α-cristobalite SiO2(101) slab with single (Q3) silanols at a coverage of 4.9 nm⁻², C atom (in C8H21HfN2S; bonded to 3 H and C; one of 4 alike) of the adsorbed product of the step O-Hf(NEt2)3* + H2S → O-Hf(NEt2)2(SH)* + HNEt2 (earlier: Hf(NEt2)4 binds at O-H and loses NEt2 as HNEt2), adsorbate coverage of 0.61 per nm²; HSE06 ΔSCF on r²SCAN+rVV10 geometries (remark: its lab check passed, but had no case like this; the product may have lower forms); C 1s core ionization energy (relative to the vacuum level of the surface with no adsorbate, calibrated using one experimental peak) 289.84 eV